DFT results

compound & symmetry & system & theory & result \\
\hline
Pt$_4$La$_2$Ge$_3$P & Pm & - & r²SCAN & EFG V$_{zz}$ (P) 1.40 ×10²¹ V/m²; phosphorus electric field gradient (EFG) asymmetry parameter 0.03 \\
MgSb & Pnma & 121Sb Mössbauer spectrum & r²SCAN+rVV10 & δ$_{IS}$ (Sb, rel. to InSb) -0.24 mm/s; quadrupolar coupling constant at the Sb nucleus -17.17 mm/s; EFG V$_{zz}$ (Sb) 39.2 ×10²¹ V/m²; antimony electric field gradient (EFG) asymmetry parameter 0.26 \\
C$_{11}$H$_{11}$BrN$_2$O$_2$ & P2$_1$ & - & r²SCAN+rVV10 & EFG V$_{zz}$ (Br) 73.0 ×10²¹ V/m²; bromine electric field gradient (EFG) asymmetry parameter 0.09; magnitude of e²qQ/h at the Br site 545 MHz; highest pure quadrupole resonance frequency of bromine 273 MHz \\
CuPt$_2$Pd$_5$ & I4/mmm & - & r²SCAN & EFG V$_{zz}$ (Cu) 0.81 ×10²¹ V/m²; copper electric field gradient (EFG) asymmetry parameter 0.00; magnitude of e²qQ/h at the Cu site 4.29 MHz; highest pure quadrupole resonance frequency of copper 2.15 MHz \\
Sr2UNpO6 & P21/c & - & r²SCAN+U & ΔE$_f$ -3.5 eV per atom \\
Ag5BiTe4 & Pmmn & - & r²SCAN+rVV10 & barycentre of the filled part of the Te 5s band referenced to the valence band edge E$_v$ -11.49 eV; Te 5p orbital occupancy per atom 4.6; barycentre of the filled part of the Te 5p band referenced to the valence band edge E$_v$ -3.00 eV \\
RhYGe & Pnma & - & r²SCAN & maximum ρλ over the transport axes 29.3 ×10⁻¹⁶ Ω m² \\
Mo$_2$MnRbO$_8$ & C2/m & - & r²SCAN+U & electron band mass 26.00 m_e \\
MgLaRbBr$_6$ & P$\bar{3}$1c & - & r²SCAN + SOC & r²SCAN energy gap with spin-orbit interaction 4.31 eV \\
Fe$_3$Mg$_4$Ca$_4$H$_{22}$ & P$\bar{4}$3m & - & HSE06 & theoretical direct band gap 3.82 eV; theoretical SOC-corrected band gap 3.80 eV \\
NaBiSn₂Br₈ & P2/m & - & r²SCAN+rVV10 & ΔE$_f$ -1.0 eV per atom \\
MgCa$_2$Sr$_2$ & I4/mmm & - & r²SCAN & average QTAIM atomic volume of Sr 29.0 Å3; average QTAIM atomic volume of Ca 51.6 Å3; average QTAIM atomic volume of Mg 55.8 Å3 \\
C$_{30}$H$_{28}$N$_2$O$_{14}$Zn$_3$ & P$\bar{1}$ & - & r²SCAN+rVV10 & hole effective mass along [1$\bar{1}$0] 27 m_e; m$_h$* at 11° from [110] 49 m_e \\
Zn$_4$Cu$_5$Ni & P4/mmm & - & r²SCAN & plasma energy 7.64 eV; rms Fermi velocity ⟨v_F²⟩^(1/2) 9.26 ×10⁵ m/s; interconnect figure of merit ρλ 8.38 ×10⁻¹⁶ Ω m²; plasma frequency along the direction where it is lowest 7.48 eV; ω$_p$,max 7.72 eV; figure of merit ρλ along the optimal transport axis 7.93 ×10⁻¹⁶ Ω m² \\
Rb$_2$CsBr$_3$ & Immm & - & r²SCAN+rVV10 shifted to the HSE06 gap & n$_∞$ 1.61; electronic dielectric constant 2.59; refractive index at 589 nm 1.63; long-wavelength refractive-index anisotropy 0.001; Δn at 589 nm 0.002; ν$_d$ 38 \\
MoInAgO$_5$ & C2/c & - & r²SCAN & Mo 4d orbital occupancy per atom 3.4; barycentre of the filled part of the Mo 4d band referenced to the valence band edge E$_v$ -5.35 eV; O 2p orbital occupancy per atom 4.8; barycentre of the filled part of the O 2p band referenced to the valence band edge E$_v$ -3.36 eV \\
SnMnSr$_2$Cl$_8$ & P2/m & - & r²SCAN+U+rVV10 & net magnetic moment μ 0.0 μB per atom \\
Ta$_3$MnBa$_4$O$_{12}$ & Im$\bar{3}$m & - & r²SCAN+U & average QTAIM atomic volume of Ba 21.6 Å3; average QTAIM atomic volume of Mn 9.4 Å3; average QTAIM atomic volume of Ta 9.3 Å3; average QTAIM atomic volume of O 12.9 Å3 \\
AgCuLa & C2/m & - & r²SCAN & Ag 4d orbital occupancy per atom 9.7; E$_F$-referenced center of mass of the occupied Ag 4d partial DOS -5.17 eV \\
La2CoAl8 & P4/mmm & - & r²SCAN & ΔE$_f$ -0.3 eV per atom \\
Sr3Ir2Sb4 & C2/m & - & r²SCAN+rVV10 & plasma energy 2.44 eV; rms Fermi velocity ⟨v_F²⟩^(1/2) 4.03 ×10⁵ m/s; interconnect figure of merit ρλ 35.7 ×10⁻¹⁶ Ω m²; plasma frequency along the direction where it is lowest 1.20 eV; ω$_p$,max 3.22 eV; figure of merit ρλ along the optimal transport axis 20.5 ×10⁻¹⁶ Ω m² \\
Ra2NiPaO6 & Fm-3m & - & r²SCAN+U & magnitude of the spin contribution to the nickel magnetic moment in the presence of SOC 1.47 μB; net spin moment with SOC 1.07 μB per formula unit \\
NbO$_2$ & P2$_1$/c & - & r²SCAN shifted to the HSE06 gap & refractive index at 30° from [001] at a wavelength of 589 nm 2.04; index of refraction at 589 nm along a principal axis tilted 34° from a 2.41; refractive index n along [010] at λ = 589 nm 3.08 \\
PaCeNa$_2$Te$_4$ & P2/m & - & HSE06 & theoretical electronic band gap 0.0 eV \\